{"formula": "cesium palladium bromide (CsPdBr3)", "sg": "C2/c", "case": "(110) surface, 19.0 Å thick film", "xc": "PBEsol", "computed band gap [eV]": 0.99}
{"formula": "Ca2Co4Ge3P", "sg": "P4mm", "case": "Ni substituting for Co (next to 2 Ge and 2 P), 12.5% Ni", "xc": "GAM", "density of states within about 0.4 eV of the Fermi level [states/eV per atom]": 0.601, "spin polarisation near the Fermi level [%]": -0.80, "net spin moment of the cell [μB]": 2.21, "largest spin moment on one atom [μB]": 0.747}
{"formula": "scandium silicide (Sc5Si3)", "sg": "P6_3/mcm", "case": "substitutional Ti impurity at the Sc site (8-fold site), 1 out of 30", "xc": "r2SCAN+SOC", "density of states within about 0.4 eV of the Fermi level [states/eV per atom]": 0.632}
{"formula": "hafnium zirconium bismuth antimonide (HfZrBiSb)", "sg": "P-3m1", "case": "(11-20) surface, 8.2 Å thick film", "xc": "r2SCAN", "mean distance to the nearest neighbour [Å]": 2.873, "distance between the film's outermost nuclei [Å]": 7.151, "shortest distance between two atoms [Å]": 2.789}